Calculated properties

| compound | symmetry | method | result |
|---|---|---|---|
| C22H10Cl6 | P-1, triclinic | r2SCAN+rVV10 | volume 12.1 Å^3/atom |
| Cs4Y2O4(O2) | C2/m | DFT (r2SCAN) | valence-band separation E_v1 − E_v2 0.07 eV |